Computed values

HSE gives B on Al's site next to Y on Al's site in wurtzite AlN (P63mc) (charge +1, spin 1/2, about Cs symmetry, nucleus: N with 4 Al at 1.86 to 1.89 Å, 2.92 Å from the atom with the most spin, mean of 2 alike) a principal ¹⁴N hyperfine value (smallest in size) of 0.89 MHz, a principal ¹⁴N hyperfine value (middle in size) of 0.90 MHz, a principal ¹⁴N hyperfine value (largest in size) of 8.69 MHz and a core-polarization part of the isotropic ¹⁴N hyperfine coupling of -2.44 MHz.